Computed values

Task: estimate the r2SCAN result for Pb substituting for Sb (site 1 of 2) in Sc8SnSb5 in I-4 (1 in 10).
Answer: ΔE_sub 1.02 eV

Task: estimate the r2SCAN+SOC result for a Lu substitutional on Y (Lu_Y) in hexagonal Mg3Y3CuSi2 in P-62m, #189 (1 out of 9) (remark: doubtful: it includes the strain energy of another functional's geometry).
Answer: ΔE_sub 0.21 eV

Task: estimate the HSE06+D3(BJ) result for Ti substituting for Zr in ZrSnSe4 in Pmn21 (1 in 4).
Answer: ΔE_sub 0.91 eV

Task: estimate the BEEF-vdW result for Sc substituting for Cu in chalcopyrite CuAlSe2 in I-42d (1 in 8) (remark: doubtful: it includes the strain energy of another functional's geometry).
Answer: ΔE_sub 0.43 eV

Q: What does HSE06 give for a Nb substitutional on Ti (Nb_Ti) (12-fold site) in rhombohedral TiW in R3, #146 (1 out of 16)?
A: The ΔE_sub is 0.31 eV.

Task: estimate the PET-MAD-S 1.6 (machine-learned potential) result for Ba substituting for Sr in Sr2PdCuAs2 in P-6m2 (1 in 8).
Answer: ΔE_sub 0.15 eV

Q: What does LDA give for a P substitutional on O (P_O) in cubic spinel ZnGa2O4 (1 out of 16) (remark: doubtful: it includes the strain energy of another functional's geometry)?
A: The ΔE_sub is 6.66 eV.

Task: estimate the LDA result for a Ge substitutional on N (Ge_N) in orthorhombic Al3NP2 in Imm2, #44 (1 out of 9) (remark: doubtful: it includes the strain energy of another functional's geometry).
Answer: ΔE_sub 4.45 eV

Q: What does PBEsol give for a Bi substitutional on Ti (Bi_Ti) (site 2 of 2) in orthorhombic Ti3NTe in Cmcm, #63 (1 out of 18)?
A: The ΔE_sub is 4.17 eV.

Task: estimate the HSE06 result for an Al substitutional on Ge (Al_Ge) in tetragonal GeTe2 in I-4, #82 (1 out of 10) (remark: doubtful: it includes the strain energy of another functional's geometry).
Answer: ΔE_sub -0.71 eV

Task: estimate the SevenNet-l3i5 (machine-learned potential) result for a Ni substitutional on N (Ni_N) in orthorhombic CN in Pnnm, #58 (1 out of 24).
Answer: ΔE_sub 4.21 eV

Task: estimate the r2SCAN result for a Ga substitutional on B (Ga_B) in tetragonal Sc2Rh5ZnB2 in P4/mbm, #127 (1 out of 8).
Answer: ΔE_sub 1.14 eV